Computed values

At the PET-MAD-S 1.6 (machine-learned potential) level, tetragonal Ti<sub>4</sub>WRu<sub>3</sub> in No. 123 shows a VRH shear modulus G of 84.71 GPa, a Young's modulus E in the Hill approximation of 217.8 GPa, a stiffness matrix element C11 of 332.4 GPa, a stiffness matrix element C12 of 96.95 GPa, a stiffness matrix element C13 of 78.04 GPa and a stiffness matrix element C33 of 352.7 GPa.
According to HSE06, tetragonal Ba<sub>2</sub>CuSi<sub>2</sub>O<sub>7</sub> in No. 113 has a VRH shear modulus G of 43.75 GPa, a Young's modulus E in the Hill approximation of 113.2 GPa, a stiffness matrix element C11 of 166.8 GPa, a stiffness matrix element C12 of 72.09 GPa, a stiffness matrix element C13 of 58.97 GPa and a stiffness matrix element C33 of 123.3 GPa.
At the rVV10 level, Hf4Te3SeH4I4 in R3m shows a VRH shear modulus G of 21.21 GPa, a Young's modulus E in the Hill approximation of 53.66 GPa, a stiffness matrix element C11 of 115.4 GPa, a stiffness matrix element C12 of 34.89 GPa, a stiffness matrix element C13 of 11.00 GPa and a stiffness matrix element C33 of 44.48 GPa.
According to PBEsol, orthorhombic K<sub>2</sub>PtI<sub>2</sub>Br<sub>2</sub> in No. 65 has a VRH shear modulus G of 6.03 GPa, a Young's modulus E in the Hill approximation of 15.28 GPa, a Γ-point frequency of the computational cell's topmost phonon branch of 232.4 cm⁻¹, a mixing enthalpy with respect to P4/mmm K<sub>2</sub>PtBr<sub>4</sub> and P4/mmm K<sub>2</sub>PtI<sub>4</sub> of 0.501 meV atom⁻¹, a Poisson's ratio ν<sub>H</sub> in the Hill approximation of 0.266 and a longitudinal sound speed in the polycrystalline material of 2.048 km/s.
According to PET-OMat-S (machine-learned potential), Hf5ZrAl2C2 in Amm2 has a VRH shear modulus G of 84.46 GPa, a Young's modulus E in the Hill approximation of 210.0 GPa, a Γ-point frequency of the computational cell's topmost phonon branch of 570.9 cm⁻¹, a mixing enthalpy with respect to Cmcm Zr<sub>3</sub>AlC and Cmcm Hf<sub>3</sub>AlC of -0.689 meV atom⁻¹, a Poisson's ratio ν<sub>H</sub> in the Hill approximation of 0.243 and a longitudinal sound speed in the polycrystalline material of 4.971 km/s.
According to PET-OMat-S (machine-learned potential), orthorhombic Rh<sub>21</sub>Ni<sub>2</sub>Pt in No. 71 has a VRH shear modulus G of 132.4 GPa, a Young's modulus E in the Hill approximation of 335.2 GPa, a Γ-point frequency of the computational cell's topmost phonon branch of 244.4 cm⁻¹, a mixing enthalpy with respect to Fm-3m Rh<sub>7</sub>Pt and Fm-3m Rh<sub>7</sub>Ni of -0.913 meV atom⁻¹, a Poisson's ratio ν<sub>H</sub> in the Hill approximation of 0.266 and a longitudinal sound speed in the polycrystalline material of 5.805 km/s.
According to PBEsol, cubic CsRbSnBr<sub>6</sub> in No. 216 has a VRH shear modulus G of 6.49 GPa, a Young's modulus E in the Hill approximation of 16.51 GPa, a Γ-point frequency of the computational cell's topmost phonon branch of 208.2 cm⁻¹, a mixing enthalpy with respect to Fm-3m Rb<sub>2</sub>SnBr<sub>6</sub> and Fm-3m Cs<sub>2</sub>SnBr<sub>6</sub> of 0.798 meV atom⁻¹, a Poisson's ratio ν<sub>H</sub> in the Hill approximation of 0.271 and a longitudinal sound speed in the polycrystalline material of 2.167 km/s.
According to PET-OMat-S (machine-learned potential), tetragonal ordered Zr<sub>4</sub>Mo<sub>0.5</sub>W<sub>0.5</sub>Ge<sub>3</sub> in No. 121 has a VRH shear modulus G of 60.13 GPa, a Young's modulus E in the Hill approximation of 157.5 GPa, a Γ-point frequency of the computational cell's topmost phonon branch of 266.1 cm⁻¹, a mixing enthalpy with respect to I4/mcm Zr<sub>4</sub>MoGe<sub>3</sub> and I4/mcm Zr<sub>4</sub>WGe<sub>3</sub> of -1.175 meV atom⁻¹, a Poisson's ratio ν<sub>H</sub> in the Hill approximation of 0.310 and a longitudinal sound speed in the polycrystalline material of 5.200 km/s.
At the HSE06 level, rhombohedral Cs<sub>2</sub>K<sub>2</sub>CdP<sub>2</sub> in No. 166 shows a VRH shear modulus G of 6.40 GPa, a Young's modulus E in the Hill approximation of 16.80 GPa, a stiffness matrix element C11 of 24.90 GPa, a stiffness matrix element C12 of 8.66 GPa, a stiffness matrix element C13 of 9.02 GPa and a stiffness matrix element C33 of 32.19 GPa.
At the PET-OMAD-S+D3(BJ) (machine-learned potential) level, monoclinic ordered MoS<sub>0.6</sub>Se<sub>1.4</sub> in No. 8 shows a VRH shear modulus G of 46.42 GPa, a Young's modulus E in the Hill approximation of 114.8 GPa and a Poisson's ratio ν<sub>H</sub> in the Hill approximation of 0.236.
At the PET-MAD-S 1.6 (machine-learned potential) level, monoclinic Y<sub>3</sub>GaAl<sub>3</sub>N<sub>7</sub> in No. 8 shows a VRH shear modulus G of 44.83 GPa, a Young's modulus E in the Hill approximation of 122.2 GPa, a Γ-point frequency of the computational cell's topmost phonon branch of 762.8 cm⁻¹, a Poisson's ratio ν<sub>H</sub> in the Hill approximation of 0.363, a longitudinal sound speed in the polycrystalline material of 6.782 km/s and a S-wave velocity of the polycrystalline material of 3.147 km/s.
According to r2SCAN, NaInP in P-1 has a VRH shear modulus G of 17.21 GPa, a Young's modulus E in the Hill approximation of 44.43 GPa, a Poisson's ratio ν<sub>H</sub> in the Hill approximation of 0.291, a longitudinal sound speed in the polycrystalline material of 3.966 km/s, a S-wave velocity of the polycrystalline material of 2.154 km/s and an elastic-constant Debye temperature T<sub>D</sub> of 244.1 K.